Calculated properties

## inverse perovskite Ba3PbO (Pm-3m)
PBEsol, quasi-harmonic to first order results
average linear thermal expansion coefficient from 300 to 1000 K calculated with PBEsol: 17.2 ppm/°C
PBEsol coefficient of linear thermal expansion (CLTE) at 300 K, averaged over the three axes: 17.0 ppm/°C
mode-averaged Grüneisen parameter at 300 K calculated with the PBEsol functional: 1.56

## PbFCl-type calcium hydride bromide
PBEsol's harmonic phonons results
zero-point renormalization of the band gap at fixed lattice: -238 meV
electron–phonon renormalisation of the band gap at 300 K without thermal expansion: -366 meV

## In2AlAsTe3 (Pm)
DFT-PBE results
heat of formation: -0.33 eV per atom

## Cd2B5O9I·H2O (P1), gap: HSE06, wavelength: 532, thickness: 500
DFT-PBEsol results
computed Kane energy EP of the lowest direct interband transition: 0.75 eV